With RPBE//rev-vdW-DF2, we obtain for the CHNC* → CH* + CN* step on the ScSi(010) slab with Sc and Si in its terminating layer (bulk axis order c < a < b) an ETS − EIS, with the adsorbed reactant as initial state of 0.86 eV.
Calculations on an O atom (bonded to 1 In and 3 Zn; 3.10 Å from the defect) at interstitial H (charge -1; as H on metal; nearest metals In at 1.8 Å, Zn at 1.8 Å, Zn at 2.8 Å, Zn at 2.9 Å and Zn at 3.0 Å) in amorphous indium zinc oxide with an atomic In:Zn ratio of 1:5 with r2SCAN meta-GGA (remark: not checked against measurements; a learned potential made the glass; usually not the lowest form at this charge; without the cell's charged background, about 0.2 eV higher per unit of positive charge; with the core hole its sign may differ) yield a ΔEB(O 1s, initial state) with respect to the pristine-film O average of -0.26 eV and a defect-induced initial-state shift in the O 1s binding energy of the same atom of -0.29 eV.
Calculations on Si3H8* → SiH3SiH2SiH2* + H* on Br-precovered, Si-terminated Mo3Si(110) (7.4 Br/nm²) (cell cross-section 1.35 nm^2) with harmonic transition-state theory on optB88-vdW//rev-vdW-DF2 (remark: the same calculation in rev-vdW-DF2 missed its lab check on clean surfaces' barriers; it may split as it lands; the layer rearranges into a higher form than its reference, and a lower one may exist; only an estimate, as no saddle converged) yield a base-10 logarithm of the forward reaction rate constant in s⁻¹ at 200 °C of -3.2, a base-10 logarithm of the forward reaction rate constant in s⁻¹ at 300 °C of -0.7 and a base-10 logarithm of the forward reaction rate constant in s⁻¹ at 400 °C of 1.0.
With HISS, we obtain for Tc on Zr's site in monoclinic ZrO2 (P21/c) (net spin 1 μB at charge +2 and 2 μB at charge +1) (remark: this method missed its lab check) a (2+/+) defect level above the top of the valence band of 1.33 eV and a (2+/+) defect level below the bottom of the conduction band of 4.81 eV.
With r2SCAN meta-GGA, we obtain for an O atom (bonded to 3 Ga; 2.68 Å from the defect) (the lower in shift of 2 such) at an O vacancy holding two H (charge 0; as two H on metals; the missing O was bonded to 3 Ga; nearest metals Ga at 1.9 Å, Ga at 2.0 Å, Ga at 2.1 Å, Ga at 3.7 Å and Ga at 3.9 Å) in amorphous indium gallium oxide with an atomic In:Ga ratio of 1:5 (remark: not checked against measurements; a learned potential made the glass; with the core hole its sign may differ) a ΔEB(O 1s, initial state) with respect to the pristine-film O average of -0.04 eV and a defect-induced initial-state shift in the O 1s binding energy of the same atom of 0.09 eV.
Calculations on a B substitutional on Si adjacent to a B substitutional on Si (B_Si–B_Si) in hafnon (HfSiO4) (charge -1, spin 1/2, about C1 symmetry, nucleus: Si with 4 O at 1.62 to 1.63 Å, 3.21 Å from the atom with the most spin) with DD-PBE0 on HSE06 geometries (remark: this charge is never the stable one) yield a ∫(ρ↑ − ρ↓) dV over the atom's Voronoi cell of 0.000 electrons.
With CCSD(T)//ωB97X-D3(BJ), we obtain for the gas-phase dissociative electron attachment e⁻ + S(OEt)2 → S(OEt) + OEt⁻ (remark: not checked against measurements) a thermochemical reaction threshold ΔE(0 K) of 1.10 eV.
Calculations on gaseous SnH2(SiH3) (name: dihydrido(silyl)tin) with binary-encounter-Bethe (BEB) theory on G0W0 levels//ωB97X-D3(BJ) (remark: not checked against measurements) yield a Maxwell-averaged electron ionisation rate coefficient ⟨σv⟩ at Te = 2 eV of 6.2e-16 m³/s, a Maxwell-averaged electron ionisation rate coefficient ⟨σv⟩ at Te = 3 eV of 4e-15 m³/s, a Maxwell-averaged electron ionisation rate coefficient ⟨σv⟩ at Te = 5 eV of 2.2e-14 m³/s and a Maxwell-averaged electron ionisation rate coefficient ⟨σv⟩ at Te = 10 eV of 9.3e-14 m³/s.